DFT results

We ran r²SCAN+rVV10 with HSE06 band edges on a LuVO4(100)/YVO4(100) stack and found that its band offset VBM(film) − VBM(substrate) is 0.112 eV and its band offset CBM(film) − CBM(substrate) is 0.0793 eV. When P213 RuSi(110) on R-3m AgInO2(01-12), fit 2 is calculated with r²SCAN+rVV10 with HSE06 band edges, the band offset VBM(film) − VBM(substrate) is 1.45 eV and the band offset CBM(film) − CBM(substrate) is 0.531 eV. We ran r²SCAN+rVV10 with HSE06 band edges on P3121 Te(10-10) on Ia-3 Y2O3(110) and found that its band offset VBM(film) − VBM(substrate) is 2.40 eV and its band offset CBM(film) − CBM(substrate) is -2.87 eV. We ran r²SCAN+rVV10 with HSE06 band edges on a Rh2O3(010)/Te(10-10) stack and found that its band offset VBM(film) − VBM(substrate) is -1.20 eV and its band offset CBM(film) − CBM(substrate) is 0.953 eV. When a MgBe2N2(0001)/Sb2Te2Se(0001) stack is calculated with r²SCAN+rVV10 with HSE06 band edges, the band offset VBM(film) − VBM(substrate) is -0.204 eV and the band offset CBM(film) − CBM(substrate) is 5.02 eV. When a Sr2NBr(0001)/NbO2(101) stack is calculated with r²SCAN+rVV10 with HSE06 band edges, the band offset VBM(film) − VBM(substrate) is -0.582 eV and the band offset CBM(film) − CBM(substrate) is 0.780 eV. We ran r²SCAN+rVV10 with HSE06 band edges on a RuAl2(111)/hexagonal BN(0001) stack and found that its band offset VBM(film) − VBM(substrate) is 3.36 eV and its band offset CBM(film) − CBM(substrate) is -1.56 eV. We ran r²SCAN+rVV10 with HSE06 band edges on a Ca2GeO4(101)/Rb2SnCl6(111) stack, lattice match 2 and found that its band offset VBM(film) − VBM(substrate) is 1.81 eV and its band offset CBM(film) − CBM(substrate) is 3.49 eV. We ran r²SCAN+rVV10 with HSE06 band edges on a MgV2O6(001)/SnO2(100) stack and found that its band offset VBM(film) − VBM(substrate) is 0.313 eV and its band offset CBM(film) − CBM(substrate) is 1.44 eV. We ran r²SCAN+rVV10 with HSE06 band edges on a ZnGa2O4(100)/AlInP2(001) [zincblende (100)] stack, lattice match 3 and found that its band offset VBM(film) − VBM(substrate) is -2.84 eV and its band offset CBM(film) − CBM(substrate) is -0.609 eV. We ran r²SCAN+rVV10 with HSE06 band edges on a CsF(100)/SrS(100) stack and found that its band offset VBM(film) − VBM(substrate) is -3.91 eV and its band offset CBM(film) − CBM(substrate) is 0.0180 eV. We ran r²SCAN+rVV10 with HSE06 band edges on F-43m InSb(110) on I-42d CuInSe2(110) and found that its band offset VBM(film) − VBM(substrate) is 0.620 eV and its band offset CBM(film) − CBM(substrate) is -0.0326 eV.